First-principles data

formula & space group & case & method & remark & result \\
\hline
Fr4K2I5Br & C2/m & - & r²SCAN & - & maximum phonon frequency at Γ (simulation cell) 108.8 cm-1; Fr$_{2}$KI$_{3}$–Fr$_{2}$KBr$_{3}$ mixing energy (P-3m1 endmembers as reference) 1.520 meV atom⁻¹ \\
CuAuIn$_{2}$Te$_{4}$ & I-4 & - & r²SCAN & - & maximum phonon frequency at Γ (simulation cell) 171.1 cm-1; AuInTe$_{2}$–CuInTe$_{2}$ mixing energy (I-42d endmembers as reference) 1.010 meV atom⁻¹ \\
Rb$_{2}$MnI$_{4}$ & I4/mmm & (001) plane strained biaxially by -0.75% & r²SCAN & - & maximum phonon frequency at Γ (simulation cell) 156.0 cm-1; maximum local spin moment 4.565 μ_B; strain energy E$_{s}$ 0.409 meV atom⁻¹; half-trace of the in-plane stress tensor (compression negative) -0.205 GPa \\
CuAgGaAlO4 & I-4 & - & SevenNet-0 (machine-learned potential) & - & maximum phonon frequency at Γ (simulation cell) 702.9 cm-1 \\
La$_{3}$YAg$_{4}$Te$_{8}$ & P1 & - & HSE & - & maximum phonon frequency at Γ (simulation cell) 174.6 cm-1; YAgTe$_{2}$–LaAgTe$_{2}$ mixing energy (P212121 endmembers as reference) 3.386 meV atom⁻¹ \\
zinc-blende BeSe & F-43m & - & r²SCAN & - & maximum phonon frequency at Γ (simulation cell) 610.9 cm-1 \\
Na$_{2}$NiPd$_{2}$Se$_{4}$ & Fmmm & - & r²SCAN & - & maximum phonon frequency at Γ (simulation cell) 298.6 cm-1; Na$_{2}$Pd$_{3}$Se$_{4}$–Na$_{2}$Ni$_{3}$Se$_{4}$ mixing energy (Fmmm endmembers as reference) -1.289 meV atom⁻¹ \\
Ba2CoO3 & Immm & - & PET-OMat-S (machine-learned potential) & - & maximum phonon frequency at Γ (simulation cell) 429.0 cm-1 \\
SSe$_{2}$ & P4$_{1}$2$_{1}$2 & - & GGA-PBEsol & - & maximum phonon frequency at Γ (simulation cell) 271.9 cm-1 \\
LaMn2Ge2N & Cmmm & -2% biaxial strain in the (001) plane & PET-OMat-S (machine-learned potential) & - & maximum phonon frequency at Γ (simulation cell) 478.7 cm-1; strain energy E$_{s}$ 6.023 meV atom⁻¹; half-trace of the in-plane stress tensor (compression negative) -3.107 GPa \\
CsRb$_{3}$TeSe & I2$_{1}$2$_{1}$2$_{1}$ & - & HSE & - & maximum phonon frequency at Γ (simulation cell) 94.01 cm-1; CsRb$_{3}$Te$_{2}$–CsRb$_{3}$Se$_{2}$ mixing energy (P-4m2 endmembers as reference) 5.745 meV atom⁻¹ \\
Pb$_{4}$Br$_{4}$ICl$_{3}$ & Cm & - & rVV10 & - & maximum phonon frequency at Γ (simulation cell) 159.0 cm-1 \\
MoN2 & P6422 & - & r²SCAN & - & maximum phonon frequency at Γ (simulation cell) 1130 cm-1 \\
Sn4Si3Ge3 & Cm & - & GFN1-xTB (tight binding) & - & maximum phonon frequency at Γ (simulation cell) 382.3 cm-1; Sn$_{2}$Si$_{3}$–Sn$_{2}$Ge$_{3}$ mixing energy (C2/m endmembers as reference) -64.61 meV atom⁻¹ \\
SnZrI$_{6}$ & R-3 & - & CAM-B3LYP & - & maximum phonon frequency at Γ (simulation cell) 159.3 cm-1 \\
Sr$_{2}$OsH$_{6}$ & Fm-3m & - & r2SCAN+D3(BJ)-ATM & - & maximum phonon frequency at Γ (simulation cell) 1915 cm-1 \\
PbMgCd2TeSSe2 & P1 & - & r²SCAN & - & maximum phonon frequency at Γ (simulation cell) 323.3 cm-1; PbCd$_{3}$TeSSe$_{2}$–PbMg$_{3}$TeSSe$_{2}$ mixing energy (Cm endmembers as reference) -0.081 meV atom⁻¹ \\
Th2N2ClF & R3m & - & GGA-PBEsol & - & maximum phonon frequency at Γ (simulation cell) 619.5 cm-1 \\
HgInPSe & R3m & - & PET-OMat-S (machine-learned potential) & - & maximum phonon frequency at Γ (simulation cell) 314.1 cm-1 \\
Ca$_{2}$TiPtO$_{6}$ & I4/m & - & r²SCAN & - & maximum phonon frequency at Γ (simulation cell) 820.8 cm-1 \\
Cs$_{4}$Cu$_{4}$TeSe$_{3}$ & Cm & - & r²SCAN & - & maximum phonon frequency at Γ (simulation cell) 323.8 cm-1; CsCuSe–CsCuTe mixing energy (Cmcm endmembers as reference) 4.528 meV atom⁻¹ \\
Sr$_{2}$MgAs$_{2}$ & Cmc2$_{1}$ & - & GGA-PBEsol & - & maximum phonon frequency at Γ (simulation cell) 281.6 cm-1 \\
HfCoV$_{2}$Ge$_{2}$ & I4mm & - & PET-OMat-S (machine-learned potential) & - & maximum phonon frequency at Γ (simulation cell) 322.6 cm-1 \\
HfTiZrNi4Sb4 & I-4 & - & HSE & - & maximum phonon frequency at Γ (simulation cell) 259.5 cm-1; Hf$_{2}$ZrNi$_{4}$Sb$_{4}$–Ti$_{2}$ZrNi$_{4}$Sb$_{4}$ mixing energy (I-42m endmembers as reference) 2.522 meV atom⁻¹ \\
cubic BaCl$_{2}$ & Fm-3m & - & r²SCAN & - & maximum phonon frequency at Γ (simulation cell) 165.5 cm-1 \\
MgZn$_{5}$S$_{2}$Se$_{2}$Te$_{2}$ & P1 & - & r²SCAN & - & maximum phonon frequency at Γ (simulation cell) 354.9 cm-1; Zn$_{3}$SSeTe–Mg$_{3}$SSeTe mixing energy (Cm endmembers as reference) 18.59 meV atom⁻¹ \\
HgMg$_{2}$S$_{3}$ & Cm & - & GGA-PBEsol & - & maximum phonon frequency at Γ (simulation cell) 354.4 cm-1 \\
Cs2BaSrCl6 & P4/m & - & r²SCAN & - & maximum phonon frequency at Γ (simulation cell) 229.4 cm-1 \\
Cs$_{2}$Ca$_{2}$SbAs & P4mm & - & GGA-PBEsol & - & maximum phonon frequency at Γ (simulation cell) 231.5 cm-1 \\
SrPb$_{2}$SiCl$_{2}$ & C2/m & - & PET-MAD-S 1.6 (machine-learned potential) & - & maximum phonon frequency at Γ (simulation cell) 330.1 cm-1 \\
Sr4Br7Cl & Pm & - & r²SCAN & - & maximum phonon frequency at Γ (simulation cell) 177.3 cm-1; SrBr$_{2}$–SrCl$_{2}$ mixing energy (Pnma endmembers as reference) 3.046 meV atom⁻¹ \\
Ba$_{2}$CrTaO$_{6}$ & Fm-3m & - & r²SCAN & not the ground state & maximum phonon frequency at Γ (simulation cell) 790.9 cm-1; maximum local spin moment 2.553 μ_B \\